[RPBE] Ni (Im-3m) (remark: doubtful: it includes the strain energy of another functional's geometry): E − E_fcc = 97.10 meV per atom
[LDA] Al (Im-3m) (remark: doubtful: it includes the strain energy of another functional's geometry): E − E_fcc = 110.2 meV per atom